Calculated properties

[r²SCAN ΔSCF on r²SCAN+rVV10 geometries] aminated m-HfO2(001) (3.8 μ-NH2 nm⁻², 3.8 μ-OH nm⁻²), surface N atom (bonded to 3 H and Hf; 1.0 Å above the adsorbate-free surface's top heavy atom) beside reacted H2O (split into OH (on Hf) and H (on N)), adsorption density 0.95 nm⁻² (remark: its lab check passed, but had no case like this; the surface is metastable, as it has a lower form; other products may be lower): N 1s BE (vs. E_vac of the adsorbate-free surface, one-point calibration to experiment) = 405.10 eV
[LAK on r²SCAN geometries] amorphous indium gallium oxide with an atomic In:Ga ratio of 3:1, O atom (bonded to 3 In; to 4 In without the defect; 2.00 Å from the defect) at an O vacancy with one H 3.2 Å away (charge -1; as H on metal; the missing O was bonded to 4 In; the metals nearest to the vacant site are In at 1.8 Å, In at 1.8 Å, In at 2.4 Å, In at 3.8 Å and In at 3.8 Å) (remark: such values missed their lab check; a learned potential made the glass; metals trap two of the electrons, and in HSE06 such forms are almost never as stable as charge +1): nuclear quadrupole coupling constant C_Q of ¹⁷O = 5.46 MHz
[harmonic transition-state theory on rev-vdW-DF2] *HCO → *CH + *O on Ni2Al3(10-11) (Al-terminated) (remark: this method missed its lab check on barriers): log10 of the rate constant of the forward reaction in s⁻¹ at 200 °C = 6.2, log10 of the rate constant of the forward reaction in s⁻¹ at 300 °C = 7.5, log10 of the rate constant of the forward reaction in s⁻¹ at 400 °C = 8.4, base-10 logarithm of the per-site reverse rate constant in s⁻¹ at 300 °C and unit coverages = -10.6
[binary-encounter-Bethe (BEB) theory on G0W0 levels//ωB97X-D3(BJ)] gaseous SbH2(tBu), name: (tert-butyl)dihydridoantimony (remark: not checked against measurements): energy of the electron-impact ionisation cross-section maximum = 65 eV
[PBE0-D3(BJ)//ωB97X-D3(BJ)] gas-phase dissociation GaCp3 → GaCp2 + Cp (remark: not checked against measurements): bond strength (BDE, 0 K) = 2.49 eV
[rev-vdW-DF2] Ir in place of one Cu atom 1.2 Å below the Cu(110) surface: Ir height above the topmost atoms of the clean surface = -1.13 Å, distance of Ir from the ideal lattice position = 0.03 Å, shortest Ir–Cu distance = 2.53 Å, Bader charge of the iridium atom = -0.55 e, max. host atom displacement = 0.06 Å
[harmonic transition-state theory on rev-vdW-DF2] the reaction CH3C(CH2)NH2* → CH3C(CH)NH2* + H* on Co/Si-terminated CoSi2(110) (remark: this method missed its lab check on barriers): log10 of the rate constant of the forward reaction in s⁻¹ at 200 °C = 2.9, log10 of the rate constant of the forward reaction in s⁻¹ at 300 °C = 4.7, log10 of the rate constant of the forward reaction in s⁻¹ at 400 °C = 5.9, base-10 logarithm of the per-site reverse rate constant in s⁻¹ at 300 °C and unit coverages = 5.1, base-10 logarithm of the reactive sticking coefficient at 300 °C = -0.4
[transition-state theory on HSE06-D3(BJ)//r²SCAN+rVV10] pristine rutile SnO2(110), etch step *SnF + HF(g) → *SnF-F + H (on 1 O) (HF splitting its H-F bond; once the site has reacted with 1 HF), lateral cell size: 1.29 nm² (remark: not checked against measurements; a barrierless path may exist; a higher saddle may lie on the way; sensitive to the slab's thickness): log10(r/s⁻¹) for barrier crossing per vacant site from the gas at 1 Torr and 250 °C = 3.8, log10(r/s⁻¹) for barrier crossing per vacant site from the gas at 1 Torr and 600 °C = 3.2, base-10 logarithm of the first-order rate constant in s⁻¹ for reaction of the adsorbed reactant at 25 °C = -1.9, base-10 logarithm of the first-order rate constant in s⁻¹ for reaction of the adsorbed reactant at 250 °C = 4.5, base-10 logarithm of the first-order rate constant in s⁻¹ for reaction of the adsorbed reactant at 600 °C = 7.8
[DFT-r2SCAN] β-Si3N4 (P63/m), Hf on Si's site next to interstitial O, in its lowest form at each charge (remark: not checked against measurements): relaxation volume (charge state -2, electron reservoir at the VBM) = 15.0 Å3, trace of the relaxation volume tensor for q = -2, E_F at the CBM = 10.4 Å3, gradient of formation energy against tensile biaxial strain, (001) plane, charge -2, p-type limit (E_F at VBM) = -352 meV/%, minimum ∂E_form/∂ε over orientations, uniaxial tension along [100] with lateral relaxation, charge state -2, Fermi level at E_v = -223 meV/%, max ∂E_form/∂ε for [100] uniaxial stress, tension positive, maximum taken over orientations, charge state q = -2, ε_F = VBM = 8 meV/%
[LC-ωPBE-D3(BJ)/SMD//B3LYP-D4] the aqueous oxidation of the Si-Si bond of Si(SiH3)(OH)2-SiH3 (a cluster model of silicon) by HO2⁻, 6 further explicit waters, etchant at 1 mol/L, multistep oxidation (remark: this method missed its lab check): ΔG(separated reactants → reactant complex) at 25 °C = -14.2 kJ mol⁻¹, free energy of the Si–O bond-forming transition state TS1 relative to the isolated reactants at 25 °C = 25.8 kJ mol⁻¹, G(adduct intermediate) − G(separated reactants) at 25 °C = 12.9 kJ mol⁻¹, ΔG‡ of TS2 for Si–O formation with Si–Si cleavage, O–O cleavage and H transfer at 25 °C, measured from the separated reactants = 47.6 kJ mol⁻¹, product-complex free energy at 25 °C, referenced to the free reactants = -547.1 kJ mol⁻¹
[DFT-HSE06] tetragonal hafnium silicate (I41/amd), As_i diffusion, path: the lowest for long-range travel, charge +3 (remark: a rival form or path lies close; not checked against measurements): ΔP_min, lowest principal value of the transition-state elastic dipole tensor less the orientational average of the ground-state one (P > 0 for expansion) = -9.1 eV, intermediate principal value of the saddle-point elastic dipole tensor relative to the orientation-averaged ground state (positive = expansive) = -0.2 eV, highest principal value of the activation elastic dipole tensor (saddle point minus orientation-averaged ground state, positive for expansion) = 7.4 eV
[HSE06 on r²SCAN geometries] cubic silicon (Fd-3m), vacancy-type Frank partial with interstitial C at its core,, Burgers vector 1/3⟨111⟩, line along ⟨110⟩, fault plane (111), core structure: 5/7 ring, with every atom fourfold, one defect per 15.4 Å of line (remark: the same calculation in r2SCAN missed its lab check): binding energy to the dislocation (positive = attractive) at a Fermi level 0.17 eV above the VBM = 2.57 eV, binding energy to the dislocation (positive = attractive) at a Fermi level 0.92 eV above the VBM = 2.72 eV
[r²SCAN on r²SCAN+rVV10 geometries] (111) facet of Y2O3 in the bixbyite structure, hydroxylated to 3.1 bridging OH per nm², Si atom (in SiH3; bonded to 3 H, and to O of the surface) of the adsorbed product of the step O-H* + SiH3(NiPr2) → O-SiH3* + HNiPr2, adsorption density 0.52 nm⁻² (remark: the product may have lower forms): Si Bader charge (ground state) = 2.78 e, Bader charge on core-ionised Si, counting the hole's positive charge = 2.20 e, Bader electrons gained by the adsorbate upon core-hole creation (overestimates the charge transfer) = 0.34
[DFT-r2SCAN] substitutional Se on the site of a threefold N with three Ga neighbours, near an interface of SiO2 on polar GaN, distance from interface 2 1.0 Å, within GaN, (000-1) N-face in contact with SiO2 (remark: one site in one model; shallow levels aren't counted): q (E_VBM ≤ E_F ≤ E_CBM, GaN) = 0.00 e
[transition-state theory on HSE06//r²SCAN+rVV10 with r²SCAN+rVV10's prefactor] one V adatom on the H-saturated 4H-SiC(0001) surface, a single H on each topmost Si atom (remark: the same calculation in r2SCAN+rVV10 missed its lab check on barriers): surface-diffusion hop rate per path, lowest-barrier direction, 25 °C = 7.7e+10 s⁻¹, surface-diffusion hop rate per path, lowest-barrier direction, 100 °C = 1.9e+11 s⁻¹
[RPBE//rev-vdW-DF2] reaction 3/2 [Cu(Me-amd)]2(g) + 4 Al(CH3)3(g) → Cu3Al(s) + 3 Al(Me-amd)(CH3)2(g) + 6 CH3(g), Me-amd: N,N'-dimethylacetamidinate (remark: this method missed its lab check, putting depositions too far uphill): reaction energy (electronic) = 3.93 eV, free energy of reaction, ΔG_r, at 200 °C and a partial pressure of 1 bar for each gas = 1.11 eV, free energy of reaction, ΔG_r, at 300 °C and a partial pressure of 1 bar for each gas = 0.61 eV, free energy of reaction, ΔG_r, at 400 °C and a partial pressure of 1 bar for each gas = 0.12 eV